At the DFT (r2SCAN) level, WTcIr2 [P4/mmm] (remark: the magnetic order is undecided) shows a site magnetic moment (max.) of 0.26 μ_B, a net magnetization of 0.05 T, a Fermi-level spin polarization magnitude of 3 % and an energy of the lowest non-ferromagnetic order relative to the ferromagnetic state of 0.0 meV per magnetic atom.
According to r²SCAN+U, Ni11Mn2O13 [P-1] has a site magnetic moment (max.) of 4.18 μ_B, a net magnetization of 0.00 T and an energy of the lowest non-ferromagnetic order relative to the ferromagnetic state of -100 meV per magnetic atom.